Compound & System & Theory & Remark & Minimum Co–Co bond length [Å] & Largest bonded Co–Co distance [Å] & Length of the Co-Mo bond to the adsorbed species [Å] \\
\hline
bare Co(0001) & surface Co atom (bonded to 9 Co, and to Mo of the adsorbate; level with the adsorbate-free surface's top heavy atom; one of 2 alike) beside the adsorbed product of the step MoCl3* → MoCl2* + Cl* (earlier: MoCl5 dissociates at its bond to Cl, then the fragment gives Cl to the face), coverage 1.19 per nm² & r²SCAN+rVV10 & the product may have lower forms & 2.38 & 2.57 & 2.21 \\